Compound & Space group & Functional & Compression modulus [GPa] \\
\hline
Gd3O3N & P-31m & r2SCAN & 119 \\